Computed values

With DD-PBE0 on HSE06 geometries, we obtain for Sc on Mg's site in MgO (Fm-3m) (charge 0, spin 1/2, about D4h symmetry) a N↑ − N↓ summed over all Mg atoms of 0.06 electrons, a N↑ − N↓ summed over all O atoms of 0.18 electrons and a N↑ − N↓ summed over all Sc atoms of 0.76 electrons.